LuAu3Al7 in R-3c, +1% uniaxial strain along [11-20], other dimensions held
functional: r2SCAN
mean nearest-neighbour distance: 2.634 Å
minimum first-shell distance around Lu: 3.221 Å
longest Lu bond length in the first coordination shell: 3.374 Å

Cs5RbBr6 in P-3m1, on the lattice of Cs5RbCl6
functional: PBEsol
mean nearest-neighbour distance: 3.408 Å
avg. NN distance at the Br site (6 neighbors): 3.420 Å

CuFeCoAu in Pmm2, +1.6% biaxial strain in the (001) plane, other dimensions held
functional: PBE
mean nearest-neighbour distance: 2.554 Å
minimum first-shell distance around Au: 2.709 Å
longest Au bond length in the first coordination shell: 3.074 Å

IrCu3Al8 in C222, +3% biaxial strain in the (010) plane, other dimensions held
functional: r2SCAN
mean nearest-neighbour distance: 2.568 Å
minimum first-shell distance around Ir: 2.503 Å
longest Ir bond length in the first coordination shell: 2.613 Å

GaAs (gallium arsenide), on the lattice of GaP
functional: PBEsol
mean nearest-neighbour distance: 2.354 Å
avg. NN distance at the As site (4 neighbors): 2.354 Å

ScNiBi in F-43m, on the lattice of ScNiSb
functional: PBEsol
mean nearest-neighbour distance: 2.613 Å
avg. NN distance at the Bi site (4 neighbors): 2.613 Å

Sr2TiNbO6 in P4/mmm, +0.75% shear strain between [110] and [001]
functional: PBEsol
mean nearest-neighbour distance: 2.137 Å
minimum first-shell distance around Sr: 2.791 Å
longest Sr bond length in the first coordination shell: 2.812 Å

Si2CO6 in C2, +2% uniaxial strain along [010], other dimensions held
functional: PBE
mean nearest-neighbour distance: 1.498 Å
minimum first-shell distance around O: 1.397 Å
longest O bond length in the first coordination shell: 1.627 Å

NiSi2 in Fm-3m, +3% biaxial strain in the (111) plane, other dimensions held
functional: PBE
mean nearest-neighbour distance: 2.381 Å
minimum first-shell distance around Ni: 2.381 Å
longest Ni bond length in the first coordination shell: 2.413 Å

Ir2PtCuAl4 in Pm, +2% uniaxial strain along [100], other dimensions held
functional: PBE
mean nearest-neighbour distance: 2.593 Å
minimum first-shell distance around Cu: 2.643 Å
longest Cu bond length in the first coordination shell: 2.897 Å

TiTaRu2 in P4/mmm, +1% biaxial strain in the (001) plane, other dimensions held
functional: r2SCAN
mean nearest-neighbour distance: 2.702 Å
minimum first-shell distance around Ru: 2.690 Å
longest Ru bond length in the first coordination shell: 3.235 Å

InGaSe2, sheet, +3.2% uniaxial strain along a shortest lattice vector, other dimensions held
functional: PBEsol
mean nearest-neighbour distance: 2.526 Å
vertical height h between the lowest and highest atoms: 5.228 Å
minimum first-shell distance around Ga: 2.456 Å
longest Ga bond length in the first coordination shell: 2.606 Å

wurtzite magnesium telluride, +3% biaxial strain in the (10-10) plane, other dimensions held
functional: PBE
mean nearest-neighbour distance: 2.859 Å
minimum first-shell distance around Te: 2.859 Å
longest Te bond length in the first coordination shell: 2.890 Å

WReS4, free-standing 2D crystal
functional: PBEsol
mean nearest-neighbour distance: 2.381 Å
vertical height h between the lowest and highest atoms: 3.294 Å
unit-cell parameter a: 3.096 Å
lattice parameter b: 5.451 Å
avg. NN distance at the W site (6 neighbors): 2.410 Å

SnSe (tin selenide), free-standing 2D crystal, -2% biaxial strain in its plane
functional: PBEsol
mean nearest-neighbour distance: 2.701 Å
vertical height h between the lowest and highest atoms: 2.772 Å
minimum first-shell distance around Sn: 2.701 Å
longest Sn bond length in the first coordination shell: 2.938 Å

WO3 (tungsten trioxide) in P2_1/c
functional: PBEsol
remark: doubtful
mean nearest-neighbour distance: 1.791 Å

Ag2CO3 in P21/m, +4.5% biaxial strain in the (100) plane, other dimensions held
functional: PBEsol
mean nearest-neighbour distance: 1.597 Å
minimum first-shell distance around Ag: 2.196 Å
longest Ag bond length in the first coordination shell: 2.731 Å

HfZrTi2O8 in P-4m2, -2.4% biaxial strain in the (110) plane, other dimensions held
functional: PBEsol
mean nearest-neighbour distance: 1.950 Å
minimum first-shell distance around Ti: 1.939 Å
longest Ti bond length in the first coordination shell: 1.946 Å

C14 ScFe2, +2% biaxial strain in the (0001) plane, other dimensions held
functional: PBEsol
mean nearest-neighbour distance: 2.583 Å
minimum first-shell distance around Sc: 2.852 Å
longest Sc bond length in the first coordination shell: 3.014 Å

WCu in Cmme, on the lattice of WAg
functional: LDA
mean nearest-neighbour distance: 2.694 Å
avg. NN distance at the Cu site (14 neighbors): 2.923 Å

Li2VNbO6 in R-3, on the lattice of Li2TaNbO6
functional: PBEsol
remark: doubtful: a control may not isolate what it is meant to, or may not be quite as described
mean nearest-neighbour distance: 1.947 Å
avg. NN distance at the V site (6 neighbors): 1.892 Å

InAlPSb in P3m1, on the lattice of GaAlPSb
functional: PBEsol
mean nearest-neighbour distance: 2.413 Å
avg. NN distance at the In site (4 neighbors): 2.547 Å

Ba6GeSnO2 in P4/mmm, on the lattice of Ba6PbSnO2
functional: LDA
mean nearest-neighbour distance: 2.905 Å
avg. NN distance at the Ge site (12 neighbors): 3.780 Å

orthorhombic perovskite barium metaplumbate, -1.5% uniaxial strain along [100], other dimensions held
functional: r2SCAN
mean nearest-neighbour distance: 2.268 Å
minimum first-shell distance around O: 2.162 Å
longest O bond length in the first coordination shell: 2.175 Å

Ga2AlP3 in P3m1, on the lattice of Ga2AlAs3
functional: PBE
mean nearest-neighbour distance: 2.484 Å
avg. NN distance at the P site (4 neighbors): 2.487 Å

GaBAsSb in R3m, on the lattice of InBAsSb
functional: PBE
mean nearest-neighbour distance: 2.323 Å
avg. NN distance at the Ga site (4 neighbors): 2.604 Å

In2AlGaAsSb3 in Amm2, +3.6% shear strain between [001] and [010]
functional: PBEsol
mean nearest-neighbour distance: 2.630 Å
minimum first-shell distance around In: 2.644 Å
longest In bond length in the first coordination shell: 2.801 Å

Tl2Na3Ag3Se4 in Cm, on the lattice of K2Na3Ag3Se4
functional: PBE
mean nearest-neighbour distance: 2.772 Å
avg. NN distance at the Tl site (11 neighbors): 3.680 Å

Ti4NbN5 in R-3m, on the lattice of Hf4NbN5
functional: r2SCAN
mean nearest-neighbour distance: 2.235 Å
avg. NN distance at the Ti site (6 neighbors): 2.235 Å

LiGaSSe, free-standing 2D crystal, on the lattice of InGaSSe
functional: PBE
mean nearest-neighbour distance: 2.461 Å
vertical height h between the lowest and highest atoms: 4.158 Å

SnO (tin monoxide) in Pmn2_1, +1% biaxial strain in the (010) plane, other dimensions held
functional: PBE+D3(BJ)
mean nearest-neighbour distance: 2.150 Å
minimum first-shell distance around O: 2.150 Å
longest O bond length in the first coordination shell: 2.172 Å

Rb2PtC2 in P-3m1, on the lattice of K2PtC2
functional: PBE
mean nearest-neighbour distance: 2.124 Å
avg. NN distance at the Rb site (3 neighbors): 3.052 Å